Simulation summary

DD-PBE0 + transition-state theory with r2SCAN prefactors predicts that a molecule of N2 occupying an interstice of a low-density amorphous InGaZnO4 network (mass density 5.24 g/cm³) (mean over sites beside voids) (remark: a learned potential made the glass; not checked against measurements; a lower hop is often missed; one hop doesn't show how mobile it is) has a log₁₀(k/s⁻¹) of the lowest-barrier N2 migration hop at 100 °C, q = 0 of -13.0, a log₁₀(k/s⁻¹) of the lowest-barrier N2 migration hop at 250 °C, q = 0 of -5.9 and a log₁₀(k/s⁻¹) of the lowest-barrier N2 migration hop at 400 °C, q = 0 of -2.0.